First-principles data

Task: estimate the r2SCAN with the coupling to phonons result for orthorhombic V<sub>5</sub>B<sub>6</sub> in #65.
Answer: Sommerfeld coefficient γ (r2SCAN, SOC-corrected where applicable) 10.87 mJ/(mol K²)

Q: What does r2SCAN with the coupling to phonons give for rhombohedral Sc<sub>8</sub>ZrN<sub>6</sub> in #148?
A: The Sommerfeld coefficient γ (r2SCAN, SOC-corrected where applicable) is 14.82 mJ/(mol K²).